{"compound": "Ga4BP5", "space_group": "R3m", "method": "r2SCAN meta-GGA", "hole effective mass (harmonic mean over directions) [m₀]": 0.233}
{"compound": "cubic perovskite strontium metasilicate", "system": "-1.5% biaxial strain in the (001) plane, other dimensions held", "method": "r2SCAN meta-GGA", "remark": "doubtful", "hole effective mass (harmonic mean over directions) [m₀]": 0.899}